Computed values

With r²SCAN, we obtain for monoclinic Sn₄Pd₂Ca₃ (C2/m, no. 12) a mean imaginary dielectric constant ε₂ due to interband transitions at wavelengths of 800 to 2500 nm of 30. Calculations on orthorhombic Ga₆Cu₆Zr (Immm, no. 71) with r²SCAN yield a nearest-neighbour Cu–Cu distance of 2.48 Å, a first-neighbor distance r(Cu–Ga) of 2.49 Å, a nearest-neighbour Ga–Ga distance of 2.56 Å and a first-neighbor distance r(Zr–Ga) of 2.86 Å. With r²SCAN, we obtain for Zr3Mn2Ga (P4/mmm) an average net Bader charge per Zr atom of 0.83 e, an average net Bader charge per Mn atom of -0.69 e and an average net Bader charge per Ga atom of -1.12 e. Calculations on monoclinic AuAsSe (P2₁/c, no. 14) with r2SCAN+rVV10 yield a bulk modulus K of 40 GPa. With r2SCAN+rVV10, we obtain for Cs2GeBr2Cl4 (I4/mmm) a pressure coefficient of the band gap dE_g/dP of -143 meV/GPa, a computed dE_g/d ln V of 2.22 eV, a computed direct band gap deformation potential ∂E_g,dir/∂ln V of 2.22 eV and a bulk modulus of 15.5 GPa. With r2SCAN+U+rVV10, we obtain for triclinic C₅H₆N₂NiO₆ (P-1, no. 2) a valence-band effective DOS at room temperature of 2.2e+20 cm^-3, a valence-band separation E_v1 − E_v2 within the VBM spin channel of 0.00 eV and a ΔE to VB top of opposite spin of 0.38 eV. Calculations on orthorhombic ReSrKH₉ (Pnma, no. 62) with r²SCAN yield a Sr 4d projected DOS at the Fermi level (states/eV per Sr atom) of 0.52, a Re 5d projected DOS at the Fermi level (states/eV per Re atom) of 0.50 and a H 1s projected DOS at the Fermi level (states/eV per H atom) of 0.033. Calculations on orthorhombic In₆Co₄Sr (Fmm2, no. 42) with r²SCAN yield a nearest-neighbour Co–Co distance of 2.36 Å, a first-neighbor distance r(Co–In) of 2.57 Å and a first-neighbor distance r(Sr–In) of 3.32 Å. With r2SCAN+U, we obtain for triclinic K₂CoCr₄O₁₄·2H₂O (P-1, no. 2) an elastic constant C24 of 7.4 GPa, an elastic constant C25 of -2.8 GPa, an elastic constant C26 of -1.9 GPa, an elastic constant C34 of -5.5 GPa, an elastic constant C35 of 2.6 GPa and an elastic constant C36 of -4.5 GPa. Calculations on LaYSb (I4/mmm) with r2SCAN+rVV10 yield an occupation n_5d per La atom of 2.5, an occupied La 5d band centre relative to E_F of -1.63 eV, an occupation n_4f per La atom of 0.2, an occupied La 4f band centre relative to E_F of -1.14 eV, an occupation n_4d per Y atom of 2.0 and an occupied Y 4d band centre relative to E_F of -1.95 eV. Calculations on C16H12FeN8 (C2/c) with r2SCAN+SOC yield a valence-band spin splitting Δ_v of 0.00 meV, a linear-in-k valence-band spin-splitting parameter of 0.00 eV Å, a SOC-induced conduction-band spin splitting of 0.00 meV and a CB spin-splitting coefficient α of 0.00 eV Å. Calculations on orthorhombic Sn₆FeY₂ (Cmmm, no. 65) with r²SCAN yield an Y 4d projected DOS at the Fermi level (states/eV per Y atom) of 0.51, a Fe 3d projected DOS at the Fermi level (states/eV per Fe atom) of 0.52, a Sn 5s projected DOS at the Fermi level (states/eV per Sn atom) of 0.031 and a Sn 5p projected DOS at the Fermi level (states/eV per Sn atom) of 0.27. With r2SCAN+rVV10 shifted to the HSE06 gap, we obtain for orthorhombic Ca₃SrTe₄ (Cmmm, no. 65) a RI at 589 nm (along a) of 2.59, a n_b(589 nm) of 2.59 and a n_c(589 nm) of 2.58. With r²SCAN, we obtain for full-Heusler AlFeCo₂ (remark: metallic, and in good metals electrons carry most of the heat) a κ_e at room temperature (Wiedemann–Franz, PBEsol) of 140 W m⁻¹ K⁻¹, a Pugh's ductility index (B/G) of 1.70, a v_l of 7.05 km s⁻¹, a speed of sound (transverse waves) of 4.05 km s⁻¹, an average sound velocity of 4.49 km s⁻¹, a Debye temperature θ_D of 596 K and a minimum phonon thermal conductivity of 1.7 W m⁻¹ K⁻¹. With HSE, we obtain for LiAuI6 (P-1) a computed minimum direct band gap of 1.44 eV, a computed band gap with SOC of 1.22 eV and a computed minimum direct band gap with spin-orbit coupling of 1.35 eV. With r2SCAN+rVV10, we obtain for orthorhombic PtCs₂Po₂ (Immm, no. 71) a m_e* (DOS) of 1.7 m₀, a conduction band effective density of states N_c at room temperature of 5.5e+19 cm^-3, an energy separation to the next conduction band of 1.75 eV, an effective mass of holes of 1.0 m₀, a hole DOS mass m_dh of 1.2 m₀ and a valence-band effective DOS at room temperature of 3.2e+19 cm^-3. Calculations on triclinic C₁₆H₁₅ClN₂O₂S (P-1, no. 2) with r2SCAN+rVV10 yield a magnitude of C_Q(Cl) of 69.5 MHz and a highest Cl NQR frequency of 34.8 MHz. Calculations on rhombohedral Zr₄AmLa₃O₁₄ (R-3m, no. 166) with r²SCAN yield an E_form of -3.7 eV per atom. With r²SCAN, we obtain for monoclinic CuSnO₅As (C2/c, no. 15) a reflectance at a wavelength of 450 nm of 11 %, a reflectance at a wavelength of 550 nm of 12 %, a reflectance at a wavelength of 633 nm of 10 % and a reflectance at a wavelength of 650 nm of 11 %. With HSE, we obtain for trigonal PtRbAtO₆ (P312, no. 149) a computed minimum direct band gap of 2.32 eV, a computed band gap with SOC of 1.99 eV and a computed minimum direct band gap with spin-orbit coupling of 2.04 eV. Calculations on orthorhombic CrLi₂KH₆ (Pnnm, no. 58) with r2SCAN shifted to the HSE06 gap yield a RI at 589 nm (along a) of 1.97, a n_b(589 nm) of 1.90 and a n_c(589 nm) of 1.87. Calculations on rhombohedral U₂PS (R-3m, no. 166) with r²SCAN yield an E_form of -1.6 eV per atom. With r²SCAN, we obtain for monoclinic Mn₁₀LaSi₂ (C2, no. 5) a largest spin magnetic moment in an atom-centered sphere of 3.51 μB, an average spin splitting within 1 eV below the valence band maximum of 0.085 eV, a mean spin-splitting energy over the first 1 eV of the unoccupied bands of 0.067 eV, a max. current spin polarization P_max of 14 % and a relative energy of the lowest-lying non-altermagnetic spin structure (lowest altermagnet taken as zero) of 6.3 meV per magnetic atom. With HSE, we obtain for LiDy2CuO2Se2 (P-4m2) (remark: 4f levels left out) a computed minimum direct band gap of 2.94 eV.